Simulation summary

| formula | case | method | solute-to-nearest-Al distance for the Cd solute [angstrom] | Q_Bader(Cd solute) [e] | cadmium solute atomic volume from Voronoi analysis [Å3] |
|---|---|---|---|---|---|
| cadmium at the Σ7 (321)[-111] symmetric tilt grain boundary in fcc aluminum | most stable site, solute coverage of 1 atom per 1.19 nm² | r²SCAN | 2.87 | -0.24 | 20.0 |